H-terminated Si(001)-(2×1), reaction SiH3CH3(g) + H* → SiH2CH3* + H2(g) (exchange with a surface group; the two bonds swap partners) at a surface Ge atom next to Ge, cell area 2.36 nm² by HSE06-D3(BJ)//r2SCAN+rVV10 with a ωB97M-V cluster correction (remark: not checked against measurements) → activation barrier (from the adsorbed state) 2.27 eV, transition-state energy (relative to the separated reactants) 1.95 eV, reverse barrier (from the adsorbed products) 2.27 eV, overall barrier (largest rise from any state to a later one, desorption included) 2.27 eV
structural model 2 of SiO2 on (001)-oriented Si, O atom (bonded to 2 Si at 1.61 to 1.65 Å with an angle of 149°; 3.4 Å from the defect's centre; 0.6 Å into the amorphous SiO2 from the interface) at a Si dangling bond (backed by three Si, a centre of the Pb family) (charge -1; 0.9 Å into the Si from the interface) in a stack by PBEsol ΔSCF on HSE06 geometries (remark: atoms' shifts narrowly missed their lab check; one small model of the interface) → core-level O 1s binding-energy shift (relative to the same atom without the defect) -0.56 eV, initial-state part of the O 1s shift (relative to the same atom without the defect) -0.53 eV, final-state (screening) part of the O 1s shift (relative to the same atom without the defect) -0.03 eV